First-principles data

adsorbed AlH₃(N(CH₃)₃) on Ni₂Al₃(101̄1) with Al termination by rev-vdW-DF2 (remark: this method missed its lab check on binding energies) -> Gibbs adsorption energy within the harmonic approximation at 200 °C and 10 Pa -0.67 eV, Gibbs adsorption energy within the harmonic approximation at 300 °C and 10 Pa -0.39 eV, Gibbs adsorption energy within the harmonic approximation at 400 °C and 10 Pa -0.11 eV
iPr-dad adsorbed on Al-terminated NiAl(100), iPr-dad: 1,4-diisopropyl-1,4-diazabutadiene by rev-vdW-DF2 (remark: this method missed its lab check on binding energies) -> Gibbs adsorption energy within the harmonic approximation at 200 °C and 10 Pa -2.63 eV, Gibbs adsorption energy within the harmonic approximation at 300 °C and 10 Pa -2.31 eV, Gibbs adsorption energy within the harmonic approximation at 400 °C and 10 Pa -1.99 eV
vtms adsorbed on Al/Cu-terminated θ-CuAl2(101), vtms: vinyltrimethylsilane, SiC5H12 by optB88-vdW//rev-vdW-DF2 (remark: the same calculation in rev-vdW-DF2 missed its lab check on binding energies) -> Gibbs adsorption energy within the harmonic approximation at 200 °C and 10 Pa 0.38 eV, Gibbs adsorption energy within the harmonic approximation at 300 °C and 10 Pa 0.66 eV, Gibbs adsorption energy within the harmonic approximation at 400 °C and 10 Pa 0.94 eV
Al(Me-amd)Cl2 adsorbed on Al/Cu-terminated η2-CuAl(001) (axes b < c < a), Me-amd: N,N'-dimethylacetamidinate by rev-vdW-DF2 (remark: this method missed its lab check on binding energies) -> Gibbs adsorption energy within the harmonic approximation at 200 °C and 10 Pa -0.46 eV, Gibbs adsorption energy within the harmonic approximation at 300 °C and 10 Pa -0.14 eV, Gibbs adsorption energy within the harmonic approximation at 400 °C and 10 Pa 0.18 eV